| Compound | Symmetry | Case | Method | Remark | Result | expt. |
|---|---|---|---|---|---|---|
| Al$_6$Ni$_3$Pt(11$\bar{2}$0) | P3m1, trigonal | slab thickness = 4.1 Å | HISS | doubtful: it includes the strain energy of another functional's geometry | surface energy per unit area 1.86 J m⁻² | - |
| IrNi | R-3m | (10-10) surface, 3.8 Å film | vdW-DF | doubtful: it includes the strain energy of another functional's geometry | surface energy per unit area 2.66 J m⁻² | - |
| Y2NiF8 | C2/m | (110) surface, 11.0 Å film | PBEsol+DMFT | - | calculated band-gap energy 7.53 eV | - |
| Ga6PSb5 | Pm | neutral Ga vacancy (site 2 of 6), 24-atom cell | r2SCAN | - | D(E) averaged from about 0.4 eV below to about 0.4 eV above E$_F$ 0.311 states/eV per atom | - |
| SnGe$_4$(110) | I4$_1$/a, tetragonal | 9.8 Å thick hydrogen-passivated film | LDA | - | valence band maximum below the vacuum level 4.44 eV | - |
| Zn$_2$AgPt$_2$(101) | P4/mbm, tetragonal | slab thickness = 10.5 Å | PBEsol | - | D(E) averaged from about 0.2 eV below to about 0.2 eV above E$_F$ 0.352 states/eV per atom | - |
| AlLiRb$_2$F$_6$(11$\bar{2}$0) | P$\bar{3}$m1, trigonal | slab thickness = 11.7 Å | HSE06 | - | surface energy per unit area 0.28 J m⁻² | - |
| Au$_8$Nb$_{23}$Ca | I$\bar{4}$m2, tetragonal | - | PBEsol | - | D(E) averaged from about 0.4 eV below to about 0.4 eV above E$_F$ 1.078 states/eV per atom | - |
| ScNiF5 | C2/c | neutral He interstitial, 28-atom cell, from the pure elements | PBEsol | not the ground state | defect formation energy 0.43 eV | - |
| NiCoMnSe$_3$ | P2$_1$/m, monoclinic | - | rVV10 | doubtful | magnetic moment 0.16 Bohr magnetons per atom | - |
| FeTa$_4$P | P4/mcc, tetragonal | Zn-for-Fe substitution ($\mathrm{Zn_{Fe}}$), 1/4 substitution | PET-OMat-S (machine-learned potential) | - | substitution energy E$_{sub}$ 0.84 eV | - |
| Al2S3 | C2/m | (100) surface, 22.3 Å film | TM | - | valence band maximum below the vacuum level 6.23 eV | - |
| L12 Ir$_3$Ti | - | Ni-for-Ir substitution ($\mathrm{Ni_{Ir}}$), 1/24 substitution | r2SCAN | - | D(E) averaged from about 0.4 eV below to about 0.4 eV above E$_F$ 0.694 states/eV per atom | - |
| Sc2Se3 | R-3 | - | HSE06 | - | calculated widest DOS gap near the Fermi level E$_F$ 1.842 eV; calculated E$_{LUMO}$ − E$_{HOMO}$ 1.842 eV | Sc2Se3 (Fddd): band gap 2.13 eV |
| RbK3Ga4H4 | Pm | - | r2SCAN | - | Rb–neighbour distance averaged over the 4 closest atoms 2.799 angstrom | - |
| Ca4MgGa3 | P4/mmm | Ge substituting for Ga (site 1 of 3), 1 in 12 | HSE06 | - | substitution energy E$_{sub}$ -0.25 eV | - |
| Zn$_3$Mg$_5$O$_8$ | P2/m, monoclinic | Li-for-Mg substitution ($\mathrm{Li_{Mg}}$) (site 2 of 3), 1/10 substitution | HSE06 | doubtful: it includes the strain energy of another functional's geometry | substitution energy E$_{sub}$ 4.16 eV | - |
| NaBGeO$_4$(100) | I$\bar{4}$, tetragonal | slab thickness = 7.2 Å | HSEsol+SOC | - | electron affinity 1.68 eV | - |
| Co$_4$LaCaP$_4$(101) | P4/mmm, tetragonal | slab thickness = 3.5 Å | HSEsol | - | calculated band-gap energy 0.00 eV | - |
| NiMn$_3$Ta$_2$ | P6$_3$/mmc, hexagonal | - | r2SCAN | - | D(E) averaged from about 0.4 eV below to about 0.4 eV above E$_F$ 0.871 states/eV per atom | - |
| Co3AgCu2 | Cm | Rh substituting for Co (next to 4 Ag, 5 Co and 3 Cu), 1 in 18 | r2SCAN | - | substitution energy E$_{sub}$ -0.25 eV | - |
| Ir2Si | Pnma | Fe substituting for Si, 1 in 8 | r2SCAN | - | D(E) averaged from about 0.4 eV below to about 0.4 eV above E$_F$ 0.468 states/eV per atom; spin polarisation of the electronic states near the Fermi level 5.64 %; cell spin magnetic moment 4.351 μ_B; max. atomic spin moment m$_s$ 3.318 μ_B | - |
| Si$_3$Ge$_2$Sn(010) | Cm, monoclinic | 8.0 Å thick hydrogen-passivated film | vdW-DF2 | doubtful: it includes the strain energy of another functional's geometry | E$_{surf}$ with the bulk solid and H$_2$ molecules as reference states 0.234 J m⁻² | - |
| Ti$_4$SiBi$_2$(101) | I4/mcm, tetragonal | slab thickness = 8.9 Å | PBEsol | - | surface energy per unit area 1.63 J m⁻² | - |